Computed values

Within PET-OMat-S (machine-learned potential), Cu4ScInAl2S4Se4 in C2 is found to have an E_form of -0.7 eV per atom.
chalcopyrite AgGaS2 in I-42d was studied in DFT-PBEsol, where its E_form equals -0.5 eV per atom. Measurements on it find a formation enthalpy of -302.8 kJ/mol (298 K, EMF).
Ca3Sn2O7 in Cmc21 was studied in SCAN+rVV10 (remark: doubtful: it includes the strain energy of another functional's geometry), where its E_form equals -2.7 eV per atom.
Within r2SCAN+D3(BJ), Cs2AgAuCl6 in I4/mmm (remark: doubtful: it includes the strain energy of another functional's geometry) is found to have an E_form of -1.3 eV per atom.
W2B in I4/mcm was studied in SevenNet-0 (machine-learned potential), where its E_form equals -0.4 eV per atom. Measurements on it find a formation enthalpy of -66.9 kJ/mol (tetragonal, 298 K).
Within vdW-DF2, MoPt5Cu4 in P4/mmm (remark: doubtful: it includes the strain energy of another functional's geometry) is found to have an E_form of 0.0 eV per atom.
VWGeSi3 in Amm2 was studied in MACE-MPA-0 (machine-learned potential), where its E_form equals -0.3 eV per atom.
Within DFT-r2SCAN, Sb2WO6 in C2/m (remark: doubtful: it includes the strain energy of another functional's geometry) is found to have an E_form of -1.7 eV per atom.
Within DFT-r2SCAN, Cd2MgZn5Te8 in Cm is found to have an E_form of -0.6 eV per atom.
A 2D form of TaMoTe4 in Pmn21 (1-layer) was studied in MS-PBEl (remark: doubtful: it includes the strain energy of another functional's geometry), where its E_form equals -0.3 eV per atom.
TaWB in P4/mbm was studied in DFT-HSE06 (remark: doubtful: it includes the strain energy of another functional's geometry), where its E_form equals -0.5 eV per atom.
Within DFT-HSE06, Hf2TaMoSi2 in Pmn21 (remark: doubtful: it includes the strain energy of another functional's geometry) is found to have an E_form of -0.8 eV per atom.
Within PET-MAD-S 1.6 (machine-learned potential), Cu4Zn4Al in I4/mmm is found to have an E_form of -0.1 eV per atom.
BaW3Se3 in P63/m was studied in DFT-PBEsol, where its E_form equals -0.6 eV per atom.
Within r2SCAN+rVV10+SOC, Hf5TiTe6 in P-62m is found to have an E_form of -0.8 eV per atom.
Sc3P2 in Pnma was studied in r2SCAN+D3(BJ)-ATM, where its E_form equals -1.5 eV per atom.